* tetragonal strontium gallium oxide Sr3Ga2O6 [#139], (101) face, 7.6 Å thick film: HSE06 electron affinity 2.75 eV
* tetragonal barium copper arsenide BaCuAs [#109], (110) face, 9.4 Å thick film: rev-vdW-DF2 electron affinity 3.11 eV
* monoclinic lead manganese bromide PbMn2Br6 [#12], two-dimensional crystal, 1L: LDA electron affinity 4.50 eV
* tetragonal ordered Cd0.25Hg0.5Zn0.25S [#121], (100) face, 11.5 Å thick film: HISS+SOC electron affinity 5.22 eV
* tetragonal ordered GaP0.2As0.4Sb0.4 [#119], (100) face, 4.1 Å thick film: SOGGA electron affinity 3.93 eV
* monoclinic SbAlTe3 [#11], (010) face, 6.1 Å thick film: LDA electron affinity 4.64 eV
* rhombohedral CdSnAsSb [#160], (11-20) face, 8.9 Å thick film: MS-PBEl electron affinity 4.32 eV
* tetragonal silver mercury aluminum sulfide AgHg2AlS4 [#121], (100) face, 5.8 Å thick film: HISS electron affinity 3.86 eV